Calculated properties

Zn diffusing along the (11$\bar{2}$2)[1$\bar{1}$00] STGB of hcp Ru by RPBE (remark: the same calculation in r2SCAN missed its lab check) → energy penalty for substitutional occupancy by Zn relative to its most stable state there 0.00 eV, energy of substitutional Zn paired with an Ru-site vacancy, relative to the lowest-energy Zn state there 1.97 eV